DFT results

formula & theory & remark & p-type Schottky barrier [eV] \\
\hline
Zr3Mo on amorphous HfSiO4 & r2SCAN with HSE06 band edges & a learned potential made the glass; doubtful & 4.837 \\